Task: estimate the r²SCAN result for Pt2La2SbP in P3m1.
Answer: second-order elastic constant C11 182 GPa, second-order elastic constant C12 108 GPa, second-order elastic constant C13 69.0 GPa, second-order elastic constant C33 121 GPa, second-order elastic constant C44 38.2 GPa and second-order elastic constant C14 2.3 GPa

Q: What does r²SCAN give for FePd4Cu3 in P4/mmm?
A: The second-order elastic constant C11 is 281 GPa, the second-order elastic constant C12 is 79.9 GPa, the second-order elastic constant C13 is 167 GPa, the second-order elastic constant C33 is 191 GPa, the second-order elastic constant C44 is 107 GPa and the second-order elastic constant C66 is 26.2 GPa.

Task: estimate the r²SCAN result for AlCrB in Cmcm.
Answer: dNN(B–B) 1.73 Å, Al–B nearest-neighbor distance 2.19 Å and Cr–B nearest-neighbor distance 2.20 Å

Task: estimate the r²SCAN result for RuSnCaO6 in P-31c.
Answer: average net Bader charge per Ca atom 1.67 e, average net Bader charge per Sn atom 2.55 e, average net Bader charge per Ru atom 2.27 e and average net Bader charge per O atom -1.08 e